DFT results

Q: What does rev-vdW-DF2 give for SiH3CH3 adsorbed on Co/Si-terminated CoSi(100) precovered with 3.4 CO per nm² (1.17 nm² cell)?
A: The shortest Si–Co bond length between adsorbate and surface is 2.25 Å, the shortest Si(adsorbate)–Si(surface) bond length is 2.54 Å, the shortest H–Co bond length between adsorbate and surface is 1.52 Å, the shortest H–Si bond length between adsorbate and surface is 1.75 Å, the adsorbate C–H bond length is 1.10 Å and the adsorbate C–Si bond length is 1.87 Å.